{"compound": "β-Si3N4(0001) surface with 6.0 NH2/nm² and 6.0 NH/nm²", "system": "reaction Al-N-H* + AlMe3 → Al-N-AlMe2* + CH4 (next cycle's ligand exchange; following N-H* + AlMe3 → N-AlMe2* + CH4 and then N-AlMe2* + NH3 → N-AlMe(NH2)* + CH4 and then N-AlMe(NH2)* + NH3 → N-Al(NH2)2* + CH4; the grafted Al is bonded to one N and two NH2 of the surface), periodic cell with a 1.50 nm² cross section", "method": "r2SCAN+rVV10", "remark": "other bonds change too", "theoretical thin-slab band gap with surface states for the activated complex [eV]": 3.87, "theoretical HOMO–LUMO gap of the thin slab after reaction (including surface states, any gaseous by-product removed) [eV]": 3.89}
{"compound": "α-cristobalite SiO2(101) with a surface F concentration of 4.9 × 10¹⁴ atoms/cm²", "system": "etch step (*O)SiF3 + CF3(g) → *O• + SiF3(CF3)(g) (CF3• breaking the last Si-O back bond, from the Si side; once the site has reacted with 2 HF), periodic slab with a lateral area of 1.63 nm²", "method": "r2SCAN+rVV10", "theoretical band gap of the thin slab before the reaction step, including surface states [eV]": 6.90, "theoretical electronic band gap of the thin slab in the transition structure, with surface states included [eV]": 0.33, "theoretical HOMO–LUMO gap of the thin slab after the step (including surface states, any gaseous product removed) [eV]": 1.67}